Computed values

theta-Al2O3 [C2/m], Ga on Al's site next to a vacancy of O, charge +1, spin 1/2, on the Al site with 4 O at a mean 1.77 Å and the O site with 3 Al at a mean 1.83 Å, about Cs symmetry, nucleus: Al with 5 O at 1.83 to 1.96 Å, 3.36 Å from the atom with the most spin, mean of 2 alike
functional: PBEsol on HSE06 geometries
remark: this charge is never the stable one
e²qQ/h of ²⁷Al: 8.07 MHz
Voronoi spin population of the atom: 0.075 electrons

wurtzite AlN [P63mc], Hf on Al's site, charge 0, spin 1/2, about Cs symmetry, nucleus: Al with 4 N at 1.87 to 1.89 Å, 3.26 Å from the atom with the most spin
functional: PBEsol on HSE06 geometries
e²qQ/h of ²⁷Al: 1.45 MHz
Voronoi spin population of the atom: 0.011 electrons